Simulation summary

According to DFT-LDA, TaNb2Co6Cu3 [Immm] (remark: doubtful: it includes the strain energy of another functional's geometry) has an energy of mixing from NbCo2Cu and TaCo2Cu in the Fm-3m structure of 0.067 meV/atom.